First-principles data

the reaction MoOCl4* → MoCl4* + O* on Si-terminated Mo5Si3(110)
functional: harmonic transition-state theory on r2SCAN+rVV10//rev-vdW-DF2
remark: the same calculation in rev-vdW-DF2 missed its lab check on barriers; it probably has a faster way to split; further bonds break past the saddle
log10 of the forward rate constant in s⁻¹ at 200 °C: 9.7
log10 of the forward rate constant in s⁻¹ at 300 °C: 10.3
log10 of the forward rate constant in s⁻¹ at 400 °C: 10.7
reactive sticking coefficient at 300 °C (log10): 0.0

the reaction Al(CH3)2* → Al(CH3)* + CH3* on Al-terminated Al3Ta(110)
functional: harmonic transition-state theory on rev-vdW-DF2
remark: this method missed its lab check on barriers; no saddle was found on the path
log10 of the forward rate constant in s⁻¹ at 200 °C: 11.1
log10 of the forward rate constant in s⁻¹ at 300 °C: 11.7
log10 of the forward rate constant in s⁻¹ at 400 °C: 12.2
log10 k_b (s⁻¹ per site, unit coverages) at 300 °C: 13.1

the reaction CH2CHO* → CH2CO* + H* on Ir(111)
functional: harmonic transition-state theory on r2SCAN+rVV10//rev-vdW-DF2
remark: the same calculation in rev-vdW-DF2 missed its lab check on barriers
log10 of the forward rate constant in s⁻¹ at 200 °C: 12.5
log10 of the forward rate constant in s⁻¹ at 300 °C: 12.6
log10 of the forward rate constant in s⁻¹ at 400 °C: 12.6
log10 k_b (s⁻¹ per site, unit coverages) at 300 °C: 8.0

surface reaction hfac(ads) + HCOOH(ads) → Hhfac(ads) + HCOO(ads) on Rh(211), Hhfac: hexafluoroacetylacetone (enol), hfac: hexafluoroacetylacetonate
functional: harmonic transition-state theory on optB88-vdW//rev-vdW-DF2
remark: the same calculation in rev-vdW-DF2 missed its lab check on barriers
log10 k_fwd (s⁻¹ per site, unit coverages) at 200 °C: 11.6
log10 k_fwd (s⁻¹ per site, unit coverages) at 300 °C: 11.7
log10 k_fwd (s⁻¹ per site, unit coverages) at 400 °C: 11.7
log10 k_b (s⁻¹ per site, unit coverages) at 300 °C: 6.3

surface reaction CH₃C(CH)C(CH₂)CH₃(ads) + O(ads) → CH₃C(C)C(CH₂)CH₃(ads) + OH(ads) on Ru(0001)
functional: harmonic transition-state theory on optB88-vdW//rev-vdW-DF2
remark: the same calculation in rev-vdW-DF2 missed its lab check on barriers
log10 k_fwd (s⁻¹ per site, unit coverages) at 200 °C: -1.4
log10 k_fwd (s⁻¹ per site, unit coverages) at 300 °C: 1.2
log10 k_fwd (s⁻¹ per site, unit coverages) at 400 °C: 3.1
log10 k_b (s⁻¹ per site, unit coverages) at 300 °C: 4.2

the reaction Al(CH3CH(CH2)CH3)F* → Al(CH3CH(CH2)CH3)* + F* on Al/Ni-terminated NiAl(110)
functional: harmonic transition-state theory on rev-vdW-DF2
remark: this method missed its lab check on barriers
log10 of the forward rate constant in s⁻¹ at 200 °C: 5.3
log10 of the forward rate constant in s⁻¹ at 300 °C: 6.8
log10 of the forward rate constant in s⁻¹ at 400 °C: 7.8
log10 k_b (s⁻¹ per site, unit coverages) at 300 °C: 13.0

reaction H2O* + O* → 2 OH* on Ru/Si-terminated CsCl-type RuSi(110)
functional: harmonic transition-state theory on rev-vdW-DF2
remark: this method missed its lab check on barriers
log10 k_fwd (s⁻¹ per site, unit coverages) at 200 °C: 9.2
log10 k_fwd (s⁻¹ per site, unit coverages) at 300 °C: 9.5
log10 k_fwd (s⁻¹ per site, unit coverages) at 400 °C: 9.8
log10 k_b (s⁻¹ per site, unit coverages) at 300 °C: 8.1

reaction Mo((CH3)3CN)2(N(CH3)2)2* → Mo((CH3)3CN)2(N(CH3)2)* + N(CH3)2* on Mo(110) precovered with 1.7 N(CH3)2 per nm², lateral cell area: 1.75 nm²
functional: harmonic transition-state theory on rev-vdW-DF2
remark: this method missed its lab check on clean surfaces' barriers; may be too fast, as any rise to the separated fragments isn't counted
log10 of the forward rate constant in s⁻¹ at 200 °C: 11.2
log10 of the forward rate constant in s⁻¹ at 300 °C: 11.5
log10 of the forward rate constant in s⁻¹ at 400 °C: 11.8
log10 of the unblocked reaction probability per gas-surface encounter at 300 °C (no blocking by the layer): 0.0

Ta(NH₃)Cl₃* dissociation into TaCl₃* + NH₃* on the nitrogen-terminated (101̄1) surface of ε-TaN
functional: harmonic transition-state theory on rev-vdW-DF2
remark: this method missed its lab check on barriers
log10 of the forward rate constant in s⁻¹ at 200 °C: 3.2
log10 of the forward rate constant in s⁻¹ at 300 °C: 4.9
log10 of the forward rate constant in s⁻¹ at 400 °C: 6.1
log10 k_b (s⁻¹ per site, unit coverages) at 300 °C: 0.4

reaction Al(Me-amd)(C2H5)* → Al(Me-amd)* + C2H5* on Al-terminated RuAl(100), Me-amd: N,N'-dimethylacetamidinate
functional: harmonic transition-state theory on RPBE//rev-vdW-DF2
log10 of the forward rate constant in s⁻¹ at 200 °C: -0.2
log10 of the forward rate constant in s⁻¹ at 300 °C: 2.2
log10 of the forward rate constant in s⁻¹ at 400 °C: 3.9
log10 k_b (s⁻¹ per site, unit coverages) at 300 °C: 5.1

NH₃(a) → NH₂(a) + H(a) on CoAl(110)-Al/Co
functional: harmonic transition-state theory on optB88-vdW//rev-vdW-DF2
remark: the same calculation in rev-vdW-DF2 missed its lab check on barriers
log10 of the forward rate constant in s⁻¹ at 200 °C: 3.8
log10 of the forward rate constant in s⁻¹ at 300 °C: 5.3
log10 of the forward rate constant in s⁻¹ at 400 °C: 6.3
log10 k_b (s⁻¹ per site, unit coverages) at 300 °C: 1.0
reactive sticking coefficient at 300 °C (log10): -3.0

the reaction TaCl2* → TaCl* + Cl* on Si-terminated TaSi2(10-12)
functional: harmonic transition-state theory on optB88-vdW//rev-vdW-DF2
remark: the same calculation in rev-vdW-DF2 missed its lab check on barriers
log10 of the forward rate constant in s⁻¹ at 200 °C: 10.4
log10 of the forward rate constant in s⁻¹ at 300 °C: 10.8
log10 of the forward rate constant in s⁻¹ at 400 °C: 11.1
log10 k_b (s⁻¹ per site, unit coverages) at 300 °C: 10.1

reaction Ti(N(CH3)2)2Cl2* + H* → Ti(N(CH3)2)Cl2* + HN(CH3)2* on Al-terminated γ-TiAl(110)
functional: harmonic transition-state theory on r2SCAN+rVV10//rev-vdW-DF2
remark: the same calculation in rev-vdW-DF2 missed its lab check on barriers; the slab's lower magnetic state isn't used
log10 k_fwd (s⁻¹ per site, unit coverages) at 200 °C: -2.6
log10 k_fwd (s⁻¹ per site, unit coverages) at 300 °C: 0.6
log10 k_fwd (s⁻¹ per site, unit coverages) at 400 °C: 2.7
log10 k_b (s⁻¹ per site, unit coverages) at 300 °C: 3.0

surface reaction Al(CH₃)₃(ads) + RhCl(CO)₂(ads) → Al(CH₃)₃Cl(ads) + Rh(CO)₂(ads) on Al/Rh-terminated RhAl(110)
functional: harmonic transition-state theory on r2SCAN+rVV10//rev-vdW-DF2
remark: the same calculation in rev-vdW-DF2 missed its lab check on barriers
log10 k_fwd (s⁻¹ per site, unit coverages) at 200 °C: 10.3
log10 k_fwd (s⁻¹ per site, unit coverages) at 300 °C: 10.8
log10 k_fwd (s⁻¹ per site, unit coverages) at 400 °C: 11.1

SiIN(C(CH₃)(NCH(CH₃)₂))(CH(CH₃)₂)* → SiN(C(CH₃)(NCH(CH₃)₂))(CH(CH₃)₂)* + I* on Si-terminated NiSi₂(111)
functional: harmonic transition-state theory on optB88-vdW//rev-vdW-DF2
remark: the same calculation in rev-vdW-DF2 missed its lab check on barriers
log10 of the forward rate constant in s⁻¹ at 200 °C: 9.5
log10 of the forward rate constant in s⁻¹ at 300 °C: 10.0
log10 of the forward rate constant in s⁻¹ at 400 °C: 10.5
log10 k_b (s⁻¹ per site, unit coverages) at 300 °C: 8.1

reaction BC* → B* + C* on Al-terminated θ-CuAl2(001)
functional: harmonic transition-state theory on rev-vdW-DF2
remark: this method missed its lab check on barriers; the saddle has no imaginary mode on a rigid slab; the barrier may be too low, as DFT didn't follow the whole path
log10 of the forward rate constant in s⁻¹ at 200 °C: -5.8
log10 of the forward rate constant in s⁻¹ at 300 °C: -2.5
log10 of the forward rate constant in s⁻¹ at 400 °C: -0.2
log10 k_b (s⁻¹ per site, unit coverages) at 300 °C: 2.6